Calculations on Ni₅Sn [Cmmm] with r2SCAN yield a distance from Ni to its farthest first-shell neighbor of 2.610 angstrom.
With r2SCAN, we obtain for CoPtNiSi₃ [Pmm2] (+1% biaxial strain in the (100) plane) a distance from Ni to its farthest first-shell neighbor of 2.520 angstrom and an out-of-plane strain ε_⊥ for the (100) orientation of -1.714 %.
With PBEsol, we obtain for Co₄NiCu₅ [Cm] (-1.2% biaxial strain in the (100) plane) a distance from Ni to its farthest first-shell neighbor of 2.529 angstrom and an out-of-plane strain ε_⊥ for the (100) orientation of 1.149 %.
With PBEsol, we obtain for Fe₅PdNi₆ [Cmmm] a distance from Ni to its farthest first-shell neighbor of 2.586 angstrom.
With HSE06, we obtain for wolframite-type nickel molybdate (-0.8% uniaxial strain along [010]) a distance from Ni to its farthest first-shell neighbor of 2.099 angstrom and a ⟨ε_⊥⟩ of 0.257 %.
Calculations on Co₄Ni₃Cu [P2/m] (-2% uniaxial strain along [010]) with PBEsol yield a distance from Ni to its farthest first-shell neighbor of 2.495 angstrom and a ⟨ε_⊥⟩ of 0.542 %.
Calculations on NiCu6 [C2/m] (-1.5% uniaxial strain along [010]) with r2SCAN yield a distance from Ni to its farthest first-shell neighbor of 2.521 angstrom and a ⟨ε_⊥⟩ of 0.514 %.
With PBEsol, we obtain for Sc₂MnNi₃ [Cmmm] a distance from Ni to its farthest first-shell neighbor of 3.200 angstrom.
With PBEsol, we obtain for Mn₂Co₃Pt₄Ni₃ [P2/m] (+4.5% biaxial strain in the (001) plane) a distance from Ni to its farthest first-shell neighbor of 2.856 angstrom and an out-of-plane strain ε_⊥ for the (001) orientation of -6.569 %.
With PBEsol, we obtain for Fe2Co5Ni5 [C2/m] (+1% biaxial strain in the (010) plane) a distance from Ni to its farthest first-shell neighbor of 2.512 angstrom and an out-of-plane strain ε_⊥ for the (010) orientation of -1.165 %.
Calculations on Nb8Mo6FeNi [Fmmm] (at 3 GPa) with r2SCAN yield a distance from Ni to its farthest first-shell neighbor of 3.195 angstrom and a ΔV/V_0 of -1.321 %.
With PBEsol, we obtain for Mn₃Ni₅ [Cmmm] (+2% uniaxial strain along [010]) a distance from Ni to its farthest first-shell neighbor of 2.638 angstrom and a ⟨ε_⊥⟩ of -0.719 %.
Calculations on CoNi3Si4 [Pmc21] (-1.5% biaxial strain in the (001) plane) with r2SCAN yield a distance from Ni to its farthest first-shell neighbor of 2.699 angstrom and an out-of-plane strain ε_⊥ for the (001) orientation of 1.500 %.
Calculations on Ni₅Ag₃ [Fmmm] (-3.6% uniaxial strain along [100]) with r2SCAN yield a distance from Ni to its farthest first-shell neighbor of 2.878 angstrom and a ⟨ε_⊥⟩ of 1.309 %.
Calculations on RuNi₅ [Amm2] (+1.2% biaxial strain in the (010) plane) with PBEsol yield a distance from Ni to its farthest first-shell neighbor of 2.581 angstrom and an out-of-plane strain ε_⊥ for the (010) orientation of -0.980 %.
Calculations on Ni7AgIn4 [Imm2] (at 2.5 GPa) with r2SCAN yield a distance from Ni to its farthest first-shell neighbor of 3.003 angstrom and a ΔV/V_0 of -1.659 %.
Calculations on NiVO₄ [P2/c] (-2.25% uniaxial strain along [010]) with r2SCAN yield a distance from Ni to its farthest first-shell neighbor of 1.970 angstrom and a ⟨ε_⊥⟩ of 0.752 %.
Calculations on Rh₄Ni₃ [Cm] (at 2.5 GPa) with r2SCAN yield a distance from Ni to its farthest first-shell neighbor of 2.684 angstrom and a ΔV/V_0 of -1.029 %.
Calculations on La₄Ni₃PtO₁₀ [P1̄] (-3% biaxial strain in the (001) plane) with HSE06 yield a distance from Ni to its farthest first-shell neighbor of 2.099 angstrom and an out-of-plane strain ε_⊥ for the (001) orientation of 3.379 %.
Calculations on Ni₂Se₃S [C2/m] (-0.75% biaxial strain in the (010) plane) with r2SCAN+D3(BJ) yield a distance from Ni to its farthest first-shell neighbor of 2.384 angstrom and an out-of-plane strain ε_⊥ for the (010) orientation of 0.377 %.
With r2SCAN, we obtain for MnNiV₂O₇ [C2] (-4.5% uniaxial strain along [001]) (remark: not the ground state) a distance from Ni to its farthest first-shell neighbor of 2.058 angstrom and a ⟨ε_⊥⟩ of 2.095 %.
Calculations on YNiS3 [Pnma] with PBEsol yield a distance from Ni to its farthest first-shell neighbor of 2.322 angstrom.
With PBEsol, we obtain for Fe₂CoNiGe₈ [Immm] (-1.6% biaxial strain in the (010) plane) a distance from Ni to its farthest first-shell neighbor of 2.296 angstrom and an out-of-plane strain ε_⊥ for the (010) orientation of 0.401 %.
Calculations on Co₂Ni₃Pd₃ [P2/m] (+1% uniaxial strain along [010]) with PBEsol yield a distance from Ni to its farthest first-shell neighbor of 2.746 angstrom and a ⟨ε_⊥⟩ of -0.322 %.